Calculated properties

Calculations on MgTiCuPt in F-43m with MACE-MPA-0 (machine-learned potential) yield a V/N of 15.4 Å³/atom.
Calculations on YNi2Cu4 in I4/mmm with DFT-HSE06 yield a theoretical E_gap of 0.00 eV.
With DFT-PBEsol, we obtain for MgGeN2 in R3m (+3% biaxial strain in the (10-10) plane) a strain energy per atom of 17.21 meV atom⁻¹ and a half-trace of the in-plane stress tensor (compression negative) of 7.350 GPa.
Calculations on BaHOAt in C2/m with AM05 yield an effective mass of electrons of 0.29 m₀.
Calculations on BeZnGe2As4 in I-4 (uniaxial strain ε = +1% along [110]) with SevenNet-l3i5+D3(BJ) (machine-learned potential) yield a V/N of 21.1 Å³/atom.
Calculations on SrCa3Au2Sb2 in P-4m2 with DFT-r2SCAN yield a hole effective mass (harmonic mean over directions) of 0.101 m₀, a maximum zone-centre phonon frequency ω_max of the modelled cell of 212.7 cm⁻¹ and an energy of mixing ΔE_mix (reference states: Sr2AuSb and Ca2AuSb, both in space group Fm-3m) of 9.259 meV atom⁻¹.
Calculations on TaZnGaGe in I-4m2 with DFT-PBEsol yield an intrinsic resistivity at 300 K of 35.3 uOhm cm.
Calculations on AgLiCdO2 in C2/m with DFT-PBEsol yield a lowest zone-center optical phonon frequency (negative if imaginary) of -62.54 cm⁻¹.
With DFT-PBEsol, we obtain for Al3B2As5 in Imm2 ((100) plane strained biaxially by +3%) (remark: without LO-TO splitting) a highest-frequency Γ mode without LO–TO splitting of 565 cm⁻¹.
With DFT (LDA), we obtain for ScAgSe2 in P-42_1m a lowest zone-center optical phonon frequency (negative if imaginary) of 52.31 cm⁻¹.
Calculations on VMoPt4 in Pmmm (lattice fixed to that of NbMoPt4) with HISS yield a mean density of states in a window of roughly ±0.2 eV centred on EF of 0.438 states/eV per atom.
With DFT-r2SCAN, we obtain for Y2AgSi in Fm-3m (on the lattice of La2AgSi) an avg. NN distance rNN of 3.258 Å and a mean distance d_avg of the 8 nearest atoms from the Y site of 3.258 Å.
With DFT-PBEsol, we obtain for In3Ga2P3Sb2 in R3m (uniaxial strain ε = +1% along [1-100]) a lowest zone-center optical phonon frequency (negative if imaginary) of 23.94 cm⁻¹.
Calculations on InAl3N3As in R3m (+0.75% biaxial strain in the (0001) plane) with HSE12s+SOC yield a V/N of 14.3 Å³/atom.
With N12, we obtain for Rb2AuBr3Cl in Amm2 a V/N of 37.7 Å³/atom.
Calculations on BaCd2AgSi in I4mm with PET-OMAD-S (machine-learned potential) yield a Voigt–Reuss–Hill shear modulus of 24.54 GPa, a VRH Young's modulus of 63.89 GPa, a C11 of 87.73 GPa, a C12 of 23.03 GPa, a C13 of 45.39 GPa and a C33 of 82.95 GPa.
With DFT-PBEsol, we obtain for Cs4H4TeS3 in Cm a V/N of 27.5 Å³/atom.
With N12, we obtain for NaBaSeF in P4/nmm an effective mass of electrons of 0.33 m₀.
Calculations on TaAu in P2_1/m (lattice fixed to that of VAu) with DFT-HSE06 yield a theoretical E_gap of 0.00 eV.
Calculations on NbCo2B2 in I4/mmm with DFT-PBEsol yield a V/N of 9.4 Å³/atom.
With DFT-r2SCAN, we obtain for AlIn2P3 in P6322 a V/N of 19.5 Å³/atom.
Calculations on Cs2BaH4 in I4/mmm with TPSS yield a theoretical E_gap of 2.85 eV.
Calculations on In5GaAl2O12 in P1 with PET-OMAD-S (machine-learned potential) yield a V/N of 11.5 Å³/atom.
With rMS-RPBEl, we obtain for HfCrSi2C4 in P3m1 a formation energy per atom of 0.08 eV atom⁻¹.